First-principles data

DFT-HSE06 gives the (11-20) surface of TiZnGa (space group P-6m2) (4.2 Å film) a density of states within about 0.2 eV of the Fermi level of 0.932 states/eV per atom. HISS gives the (110) NiPt2Fe3 surface (space group P4/mmm, no. 123) (3.7 Å film) a work function of 4.69 eV. r²SCAN+SOC predicts that the (110) surface of Ca2LaY (space group P4mm) (7.9 Å film) has a work function of 2.81 eV. PBEsol+SOC gives the (110) surface of Fe4Pt3Ni (space group P4/mmm) (3.8 Å film) a work function of 5.01 eV.